Simulation summary

Formula  Method  Median optical transition energy [eV]
zinc-blende boron monophosphide  HSE06+BSE  6.157
tetragonal potassium metaniobate  DD-RSH-CAM  9.067